With HISS, we obtain for a substitutional lithium impurity at the hafnium site in monoclinic HfO2 (space group P2_1/c) (overall spin moment 1 μB when the defect charge is 0, 0 μB when it is -1) (remark: the host also self-traps holes; such values missed their lab check) a classical (Franck-Condon) emission energy for radiative hole capture at charge -1 of 0.31 eV and a vertical optical transition energy for hole ionization at q = 0 of 3.73 eV.
With r2SCAN meta-GGA, we obtain for Be on C's site in 4H-SiC (space group P63mc) (on the quasi-cubic site of C, net spin 1 μB at charge -1 and 0 μB at charge -2) (remark: the same atoms are lower as another defect; such energies were too low in their lab check) an Eem^vert (e⁻ capture, initial q = -1) of 0.32 eV, a vertical absorption energy for exciting an electron from the defect at charge -2 to the conduction band of 1.10 eV, a classical (Franck-Condon) emission energy for radiative hole capture at charge -2 of 1.51 eV and a vertical optical transition energy for hole ionization at q = -1 of 2.29 eV.
With DD-r2SCAN, we obtain for Be on In's site in bixbyite In2O3 (space group Ia-3) (on the In site with 6 O neighbours at a mean 2.19 Å, net spin 2 μB at charge +1 and 1 μB at charge 0) (remark: the same atoms are lower as another defect; the host also self-traps holes; such values missed their lab check) a classical (Franck-Condon) emission energy for radiative hole capture at charge 0 of 0.34 eV and a vertical optical transition energy for hole ionization at q = +1 of 2.65 eV.
With r2SCAN meta-GGA, we obtain for tungsten in an interstitial position in c-Si (overall spin moment 1 μB when the defect charge is +1, 0 μB when it is 0) (remark: such energies were too low in their lab check) an Eem^vert (e⁻ capture, initial q = +1) of 0.58 eV, a vertical absorption energy for exciting an electron from the defect at charge 0 to the conduction band of 0.72 eV, a classical (Franck-Condon) emission energy for radiative hole capture at charge 0 of 0.06 eV and a vertical optical transition energy for hole ionization at q = +1 of 0.20 eV.
Calculations on Ru on Zr's site in monoclinic ZrO2 (space group P21/c) (net spin 1 μB at charge -3 and 0 μB at charge -4, in a metastable form at charge -4) with HISS (remark: one charge is never the lowest (negative U); it has rearranged away from the named sites; the host also self-traps holes; such values missed their lab check) yield a classical (Franck-Condon) emission energy for radiative hole capture at charge -4 of 4.97 eV.
With HSE06 hybrid DFT, we obtain for interstitial C in β-Ga2O3 (space group C2/m) (net spin 0 μB at charge +2 and 1 μB at charge +1) (remark: one charge is never the lowest (negative U); the host also self-traps holes; such energies were too low in their lab check) a classical (Franck-Condon) emission energy for radiative hole capture at charge +1 of 2.28 eV.
Calculations on a substitutional sulfur impurity at the oxygen site in InGaZnO4 (space group P2/m) (cations ordered, O site, first shell of 2 Ga + 2 Zn with mean distance 2.03 Å, m_tot = 1 μB at q = +1 and 0 μB at q = 0, metastable (not lowest-energy) state at q = 0) with HSE06 hybrid DFT (remark: one charge is never the lowest (negative U); such energies were too low in their lab check) yield an Eem^vert (e⁻ capture, initial q = +1) of 1.41 eV, a vertical absorption energy for exciting an electron from the defect at charge 0 to the conduction band of 2.82 eV, a classical (Franck-Condon) emission energy for radiative hole capture at charge 0 of 0.20 eV and a vertical optical transition energy for hole ionization at q = +1 of 1.61 eV.
With HSE06 hybrid DFT, we obtain for a substitutional palladium impurity at the aluminum site in sapphire (Al2O3) (overall spin moment 0 μB when the defect charge is +1, 1 μB when it is 0) (remark: such energies were too low in their lab check) an Eem^vert (e⁻ capture, initial q = +1) of 3.77 eV, a vertical absorption energy for exciting an electron from the defect at charge 0 to the conduction band of 6.49 eV, a classical (Franck-Condon) emission energy for radiative hole capture at charge 0 of 1.63 eV and a vertical optical transition energy for hole ionization at q = +1 of 4.34 eV.